Ca and V co-doped wurtzite AlN (33.3% and 16.7% of cation sites, respectively), zero external stress, random alloy modelled by one Al24Ca16V8N48 SQS
functional: r2SCAN+rVV10
effective coordination number of aluminum: 3.6
average bond length of Al: 1.897 Å
effective coordination number of vanadium: 3.7
average bond length of V: 1.810 Å
effective coordination number of calcium: 3.9
average bond length of Ca: 2.298 Å

otherwise H-covered 4H-SiC(000-1), reaction C2H4(g) → C2H4* (addition to dangling bonds; one C atom bonds to each site) at two neighbouring top atoms (bare C and bare C), 0.98 nm² slab cell
functional: r2SCAN+rVV10
remark: a structure isn't fully relaxed; its electronic state is in doubt
change in activation energy on including ZPE, with the adsorbed state as the initial state: 0.02 eV
ZPE(adsorbed state before reaction) − ZPE(separated reactants): 0.02 eV

the gas-phase dissociation GaCl2(OiPr)⁺ → GaCl(OiPr) + Cl⁺
functional: ωB97M-V//ωB97X-D3(BJ)
remark: not checked against measurements; the ion is at best metastable
E_diss at 0 K: 7.56 eV

SiCl4 adsorbed on bare Pd(111), coverage 0.95 per nm², intact
functional: RPA@PBEsol//r2SCAN+rVV10
remark: not checked against measurements; at best metastable, as a reacted form is lower in r2SCAN+rVV10
adsorption energy, negative when adsorption is favourable: -0.24 eV

Σ7 (21-30)[0001] symmetric tilt grain boundary in hcp Re
functional: r2SCAN + Landauer transport
remark: this method missed its lab check
specific resistance (resistance × area): 1.07 fΩ m²
mean electron reflection probability: 54.5 %
Landauer conductance per unit area: 0.5068 ×10¹⁵ S/m²

Ir(EtCp)(cod) adsorbed on Al/Ir-terminated IrAl(110), cod: 1,5-cyclooctadiene
functional: optB88-vdW//rev-vdW-DF2
remark: the same calculation in rev-vdW-DF2 missed its lab check on binding energies
free energy of adsorption with harmonic vibrational contributions at 200 °C and 10 Pa: 0.24 eV
free energy of adsorption with harmonic vibrational contributions at 300 °C and 10 Pa: 0.52 eV
free energy of adsorption with harmonic vibrational contributions at 400 °C and 10 Pa: 0.81 eV

splitting of chemisorbed Al(CH3)2ClF into adsorbed Al(CH3)2Cl and a fluorine adatom on Al-terminated Al3Ta(110)
functional: rev-vdW-DF2
remark: this method puts whole depositions too far uphill
energy change of the surface reaction, each species adsorbed on its own: 0.23 eV

Ir in Fm-3m, free-standing 1.11 nm thick (111) film, 5 atomic layers, with 7.8 N atoms/nm² adsorbed in an ordered layer on the top face
functional: DFT-r2SCAN
remark: this method missed its lab check on elements' work functions; the adsorbed layer is unstable against desorbing as molecules
average work function of the top and bottom surfaces: 5.90 eV

clean Si-Co-Si trilayer-terminated CoSi2(111), Ge atom (in GeH2; bonded to 2 H, and to Co and Si of the surface) of reacted GeH4 (split into GeH2 (on Co and Si) and 2 × H (on Si)), surface coverage 0.91 nm⁻²
functional: r2SCAN ΔSCF on r2SCAN+rVV10 geometries
remark: not checked against measurements; a 3p hole stands in for the 3d one; other products may be lower
ΔEB(Ge 3d5/2) relative to Ge bound to 4 H in GeH4(g), with the adsorbate-free work function φ added to the Fermi-referenced EB: -1.96 eV
initial-state contribution to ΔCEBE(Ge 3d5/2) w.r.t. Ge bonded to 4 H in an isolated GeH4 molecule, with the work function φ of the adsorbate-free slab added: 1.47 eV
core-hole screening part of ΔEB(Ge 3d5/2) relative to Ge coordinated by 4 H in GeH4(g), with the adsorbate-free work function Φ added: -3.43 eV

PtAl in P213, randomly distributed substitutional Pt on Al sites, c = 6.2/100 per lattice site, or 12% relative to Al sites only, static ions, directional average
functional: r2SCAN + Kubo-Greenwood on PBEsol geometries
remark: not checked against measurements; the host has few or slow carriers, so it may be off severalfold; spin-orbit coupling, which is left out, would probably raise it
ρ0: 100 uOhm cm
specific residual resistivity of the defects ρ0/c: 16 μΩ cm per % of sites

a-Si3N4 surface bearing 4.3 NH2 groups and 4.3 NH groups per nm², reaction [C2H3O2]* + Hf(NO3)4 → NO3* + [C2H3O2]Hf(NO3)3 at a full inhibitor layer of acetic acid (bound by AcOH + NH2* → C2H3O2* + NH3; 4.3 per nm²), 1.16 nm² supercell, gas pressure 10 Pa
functional: transition-state theory on rev-vdW-DF2//r2SCAN+rVV10
remark: not checked against measurements; from a constrained structure, not a true saddle; its edge-sharing tetrahedra may be unusually reactive; one patch of a glass that a learned potential made; the slab has a lower form; with estimated vibrations
lg(r_net / s⁻¹) per site, competing pathways excluded, T = 150 °C: -23.8
lg(r_net / s⁻¹) per site, competing pathways excluded, T = 250 °C: -20.0
lg(r_net / s⁻¹) per site, competing pathways excluded, T = 350 °C: -17.3

gaseous Fe(PF3)3
functional: PBE0-D3(BJ)
EBS(MS = 0) − E(S = 1): 64.8 kJ mol⁻¹

the reaction SiCl2I* → SiCl2* + I* on Mo/Si-terminated tetragonal MoSi2(110)
functional: RPBE//rev-vdW-DF2
remark: not checked against measurements
energy change of the surface reaction, each species adsorbed on its own: -0.12 eV

noncrystalline Al2O3 having OH at an areal density of 7.2 per nm², plus the surface species produced by O-H* + Ru(PhEt)(Et-chd) → O-Ru(PhEt)(Et-chd·H)*, reaction Ru(PhEt)(Et-chd·H)* + H2 → Ru(Et-chd·H)(H2)* + PhEt (with further changes of bonds), 1.11 nm² supercell, gas pressure 10 Pa
functional: transition-state theory on ωB97M-V//r2SCAN+rVV10
remark: not checked against measurements; a higher saddle may lie on the way; a lower path may exist; one patch of a glass that a learned potential made; other bonds change too; the slab has a lower form
lg(r_net / s⁻¹) per site, competing pathways excluded, T = 150 °C: -1.0
lg(r_net / s⁻¹) per site, competing pathways excluded, T = 250 °C: 0.0
lg(r_net / s⁻¹) per site, competing pathways excluded, T = 350 °C: 0.6
lg(r_net / s⁻¹) per site, competing pathways excluded, T = 450 °C: 1.1

diamond cubic silicon, substitutional B (BSi), charge -1, Td symmetry, local vibrational mode: the only one, 3-fold degenerate
functional: DFT-r2SCAN
mode frequency (harmonic): 613 1/cm
vibrational wavenumber in the harmonic approximation using a cell with 64 sites and a single k point: 615 1/cm
harmonic LVM frequency for ¹⁰B instead of ¹¹B at the defect B site: 637 1/cm

gaseous AlMe(AsH3)⁻, doublet, anion of: (arsine)(methyl)aluminium
functional: ωB97X-D3(BJ)
remark: more diffuse functions might bind the anion more; the ion is at best metastable
Hirshfeld partial charge on aluminum: -0.43 e
Hirshfeld charge of the methyl ligand: -0.40 e
Hirshfeld charge on the arsine ligand: -0.17 e
Hirshfeld Nα − Nβ for the Al atom: 0.58
Hirshfeld-partitioned spin population of the methyl fragment: 0.06
Hirshfeld spin population on the arsine ligand: 0.35

amorphous InGaZnO4 of low density (5.24 g/cm³), O atom (bonded to 1 In, 2 Ga and 1 Zn; 3.48 Å from the defect) at interstitial H (charge +1; as a hydroxyl; nearest metals Ga at 2.4 Å, Zn at 2.5 Å, In at 2.9 Å, Zn at 2.9 Å and Zn at 3.0 Å)
functional: DFT-r2SCAN
remark: not checked against measurements; a learned potential made the glass; includes a lasting rearrangement of the glass; without the cell's charged background, about 0.2 eV higher per unit of positive charge; with the core hole its sign may differ
initial-state oxygen 1s core-electron binding energy minus its mean value in the film without defects: 0.71 eV
ΔEB(O 1s, initial state) with respect to the same site in the defect-free cell: 0.09 eV

gas-phase electron-impact dissociative ionization e + MoOCl4 → MoOCl3⁺ + Cl + 2e
functional: PBE0-D3(BJ)//ωB97X-D3(BJ)
remark: not checked against measurements
thermochemical threshold at 0 K: 10.70 eV

m-hafnium oxide, F–vacancy complex (FO–VO), charge -2, spin 1/2, on the O site with 4 Hf at a mean 2.20 Å and the O site with 3 Hf at a mean 2.08 Å, about C1 symmetry, nucleus: Hf with 6 O at 2.06 to 2.32 Å, with the most spin
functional: DFT-HSE06
remark: hardly checked against measurements for such a metal; the orbital term is left out, and may be large; the isotropic part lacks core polarization
isotropic hyperfine coupling constant of ¹⁷⁷Hf: 1.31 MHz
¹⁷⁷Hf anisotropic hyperfine parameter b (A∥ = a + 2b): 6.64 MHz

BF3 on defective single-layer MoS2 (unsupported), with 1 in 16 S sites of the top S layer vacant, not dissociated, surface concentration 0.72E14 cm-2
functional: HSE06-D3//r2SCAN+rVV10
remark: not checked against measurements
adsorption energy, negative when adsorption is favourable: -0.25 eV

chlorine substituting for oxygen in amorphous indium gallium zinc oxide (In:Ga:Zn = 3:1:1), EF at the CBM, chemical potentials referenced to ½Cl2 and ½O2
functional: DFT-HSE06
remark: a learned potential made the glass; not checked against measurements; the sites that gave a value needn't be typical; some sites trap no further electrons; some of its traps are shallow in r2SCAN, and may ionise in a larger cell
SD of E_form over sites (charge state -1): 0.84 eV

bare C54 TiSi2(001) surface, reaction Ru(chd)(CO)3 → C9H7O3Ru* + H* (by C-H scission; Ru(chd)(CO)3 = tricarbonyl(1,3-cyclohexadiene)ruthenium), lateral cell area: 1.57 nm²
functional: r2SCAN+rVV10
remark: this method missed its lab check on barriers; the slab has a lower form
transition-state energy relative to the separated reactants: -2.27 eV

freestanding (011)-oriented ZrO2 thin film 8 cation layers thick, cut from the ferroelectric orthorhombic Pca2_1 phase, polar axis c, with 1 × (O added as a peroxide) on each face per 38 Å² cell, faces named by its polarization as cut
functional: HSE06 on r2SCAN+rVV10 geometries
remark: not checked against measurements; the film left that phase as it relaxed, and what it became depends on the search; the k-mesh can miss a band edge
ionization energy I at the face with positive polarization charge: 7.21 eV
VBM depth below the vacuum level of the negative polar face: 7.22 eV
depth of the conduction band minimum below the vacuum level of the positive polar face: 1.96 eV
depth of the conduction band minimum below the vacuum level of the negative polar face: 1.97 eV
calculated band-gap energy (counting any surface states): 5.25 eV

gaseous ZrMeF, name: fluoro(methyl)zirconium
functional: ωB97M-V//ωB97X-D3(BJ)
remark: the singlet is spin-contaminated, so the true gap may differ much; a ground state's spin is unsure
E(singlet) − E(triplet): 0.04 eV

PH* dissociation to H* and P* on δ-Ni2Si(100) with Ni termination (indexed with b < a < c)
functional: harmonic transition-state theory on optB88-vdW//rev-vdW-DF2
remark: the same calculation in rev-vdW-DF2 missed its lab check on barriers; the surface itself rearranges
log10(k_rev/s⁻¹) at 300 °C, per site at unit coverages: 9.2

SrIn4 in I4/mmm, r2SCAN-relaxed structure
functional: DFT-HSE06
ρ₀λ product along a (constant mean free path approximation): 22.3 ×10⁻¹⁶ Ω m²
ρ₀λ product along c (constant mean free path approximation): 66.8 ×10⁻¹⁶ Ω m²
ρλ (constant λ, from direction-averaged σ): 28.6 ×10⁻¹⁶ Ω m²

CsCl-type RhIn in Pm-3m, r2SCAN-relaxed structure
functional: r2SCAN + Boltzmann transport with a constant relaxation time
remark: this method missed its lab check on Hall coefficients for a constant mean free path; the lattice has imaginary phonons at 295 K in one or more functionals; the mean Hall coefficient's sign depends on the scattering that is assumed
ordinary RH at 295 K (low-field limit, negative if electron-like): 1.81 ×10⁻¹⁰ m³/C

initially bare Ge(100), with buckled dimers (p(2×2)), after adsorbing 6.3 H per nm², removal of one surface atom as GeH(g), 1.28 nm² cell
functional: r2SCAN+rVV10
remark: not checked against measurements; an upper bound
lowest removal energy found among the sites, with any ligands supplied by the surface: 5.78 eV

stack of HfO2 (monoclinic, (010) orientation) between TiN(001) electrodes with its oxygen content raised by 3.7 atoms/nm², Ti atom (bonded to 5 N at 2.03 to 2.13 Å and 1 O at 2.14 Å; bonded to the added O; 2.2 Å into the electrode from the electrode's outer plane) at interstitial O (2.3 Å into the electrode from the electrode's outer plane) in a stack
functional: LAK ΔSCF on r2SCAN geometries
remark: atoms' shifts narrowly missed their lab check; one small model of the interface; includes a wider rearrangement of the stack; atoms move off their sites
ΔBE (Ti 2p, same atom, with defect minus without): 0.12 eV

bare wurtzite ZnO(10-10), O atom (in ClMoO2; bonded to Mo) of the adsorbed product of the step MoO2Cl2 → MoO2Cl* + Cl*, coverage 0.75 per nm²
functional: r2SCAN ΔSCF on r2SCAN+rVV10 geometries
remark: not checked against measurements; the product may have lower forms; less sure, as electrons probably drifted into a level that the hole pulls down
ΔEB(O 1s) relative to Mo-bonded O in MoO2Cl2 gas: -1.93 eV
electronic relaxation part of the oxygen 1s XPS shift, referenced to O attached to Mo in MoO2Cl2 vapour: -1.68 eV

zinc-blende GaAs in F-43m, As on Ga's site next to O on As's site, charge -1, Cs symmetry, local vibrational mode: the highest of 2, an asymmetric Ga-O-Ga stretch
functional: DFT-r2SCAN
remark: may depend on the cell's size and k-points
mode frequency (harmonic): 623 1/cm
harmonic vibrational frequency with ¹⁸O substituted for ¹⁶O at the defect O atom: 591 1/cm

aqueous oxidation of the Si-Si bond of Si(OSiH3)2(SiH3)-SiH3 (a cluster model of silicon under its native oxide) by H2O2, with 3 extra water molecules treated explicitly, 1 mol L⁻¹ etchant, oxidation via a multistep mechanism
functional: LC-ωPBE-D3(BJ)/SMD//B3LYP-D4
remark: this method missed its lab check; in ωB97M-V/SMD it lies below a neighboring minimum, so is no barrier from that side
Gibbs free energy of the first transition state (Si-O bond formation and H transfer) relative to the separated reactants at 25 °C: 66.9 kJ mol⁻¹